Simulation summary

With DFT (r2SCAN), we obtain for PdPtNi₂Si₂ (P2₁/m) an avg. distance from Si to its 9 NNs of 2.445 Å.

Calculations on Ir2PdSn4 (R-3m) with DFT (PBEsol) yield an atomic volume of 20 Å3/atom.

Calculations on a (100) slab of D022 VPd₃ (I4/mmm) (thickness t = 3.8 Å) with PBEsol+DMFT (remark: not the ground state) yield a largest screened d-shell local moment in the paramagnetic phase of 1.862 Bohr magnetons, a largest unscreened (instantaneous) d-shell local moment of 2.488 Bohr magnetons and a mass enhancement m*/m of 2.459.

With mBEEF, we obtain for Sn2Cd2PbSeTe4 (Cmmm) a density of states within about 0.4 eV of the Fermi energy of 0.154 states/eV per atom.

Calculations on a (010) slab of SrN₆ (Fddd) (thickness t = 11.5 Å) with TPSS yield an ionization potential of 5.6 eV.

With hybrid DFT (HSE06), we obtain for a (111) slab of Pd₆Zn₂B (Fm3̄m) (thickness t = 4.6 Å) (remark: doubtful: it includes the strain energy of another functional's geometry) a surface energy γ of 1.3 J/m².

With DFT (LDA), we obtain for a (110) slab of MgVO₃ (Cmcm) (thickness t = 14.0 Å) (remark: doubtful: it includes the strain energy of another functional's geometry) a surface energy γ of 1.5 J/m².

With DFT (PBEsol), we obtain for CrRu₂Zn (P4/mmm) an atomic volume of 13 Å3/atom.